DFT results

| Compound | Functional | Relative energy ΔE of the rutile-type structure (RPA) [meV atom⁻¹] | Absolute value of the energy difference ΔE with respect to the rutile-type polymorph in the random-phase approximation [meV atom⁻¹] |
|---|---|---|---|
| antifluorite Mg2Ge | the RPA on a second structure type (on r2SCAN's orbitals) | 221 | 221 |